Ni2AsI in P-6m2, hexagonal, (11-20) surface, 7.5 Å thick film by PET-OMat-S (machine-learned potential) → specific surface energy 0.3 J/m2
Ga2ZnNi in P-3m1, trigonal, (10-10) surface, 6.7 Å thick film by MACE-MPA-0 (machine-learned potential) → specific surface energy 0.8 J/m2
Pt2Mo-type Ni2V in Immm, orthorhombic, (010) surface, 7.1 Å thick film by r²SCAN (remark: doubtful: it includes the strain energy of another functional's geometry) → specific surface energy 3.1 J/m2
Ge2Sb2Te5 in Cm, (010) surface, 6.0 Å film by GGA-PBEsol → specific surface energy 0.2 J/m2
Si2CN4 in Aea2, orthorhombic, (100) surface, 11.1 Å thick film by GGA-PBE → specific surface energy 1.2 J/m2
Pd2ZnMn in Pmmm, orthorhombic, (110) surface, 4.5 Å thick film by GGA-PBE → specific surface energy 1.2 J/m2
Sn2Pb3Se2Te3 in Imm2, orthorhombic, (010) surface, 9.4 Å thick film by LDA (remark: doubtful: it includes the strain energy of another functional's geometry) → specific surface energy 0.4 J/m2
WP in I41md, tetragonal, (110) surface, 4.5 Å thick film by WC (remark: doubtful: it includes the strain energy of another functional's geometry) → specific surface energy 2.0 J/m2